DFT results

With ωB97X-D3(BJ), we obtain for gaseous OsBr4⁺ (doublet, cation of: osmium tetrabromide) a zero-point energy of 0.099 eV, a lowest harmonic wavenumber of 42 cm-1 and a highest harmonic wavenumber of 344 cm-1.
Calculations on gaseous Rh(SiH3)(CO)2 (name: dicarbonyl(silyl)rhodium) with ωB97X-D3(BJ) yield a zero-point energy of 1.130 eV.
Calculations on gaseous HfI(NMe2)⁻ (doublet, anion of: (dimethylamido)iodohafnium) with ωB97X-D3(BJ) yield a zero-point energy of 2.205 eV.
With ωB97X-D3(BJ), we obtain for gaseous Ga(iPr)3⁺ (doublet, cation of: triisopropylgallium) a zero-point energy of 7.603 eV.
Calculations on gaseous HN3 (name: hydrazoic acid) with ωB97X-D3(BJ) yield a zero-point energy of 0.594 eV.
With ωB97X-D3(BJ), we obtain for gaseous AlH3(PH3)⁻ (doublet, in loosely held pieces, anion of: trihydrido(phosphine)aluminium) a zero-point energy of 1.109 eV, a lowest harmonic wavenumber of 27 cm-1 and a highest harmonic wavenumber of 2444 cm-1.
With ωB97X-D3(BJ), we obtain for gaseous GaCl(OMe) (name: chloro(methoxo)gallium) a zero-point energy of 1.158 eV, a lowest harmonic wavenumber of 13 cm-1 and a highest harmonic wavenumber of 3117 cm-1.
With ωB97X-D3(BJ), we obtain for gaseous Ta(NMe2)4⁻ (singlet, anion of: tetrakis(dimethylamido)tantalum) (remark: the ion is at best metastable) a zero-point energy of 8.892 eV.
With ωB97X-D3(BJ), we obtain for gaseous SeO2Br2 (name: dibromodioxoselenium) a zero-point energy of 0.240 eV, a lowest harmonic wavenumber of 107 cm-1 and a highest harmonic wavenumber of 1082 cm-1.
Calculations on gaseous Se(OH)(OMe) (name: hydroxo(methoxo)selenium) with ωB97X-D3(BJ) yield a zero-point energy of 1.547 eV, a lowest harmonic wavenumber of 115 cm-1 and a highest harmonic wavenumber of 3842 cm-1.
With ωB97X-D3(BJ), we obtain for gaseous CoF(CO)2⁻ (doublet, anion of: dicarbonylfluorocobalt) a zero-point energy of 0.455 eV, a lowest harmonic wavenumber of 82 cm-1 and a highest harmonic wavenumber of 2022 cm-1.
Calculations on gaseous Hf(MeCp)(NMe2)2⁻ (singlet, anion of: bis(dimethylamido)(methylcyclopentadienyl)hafnium) with ωB97X-D3(BJ) (remark: more diffuse functions might bind the anion more) yield a zero-point energy of 7.403 eV.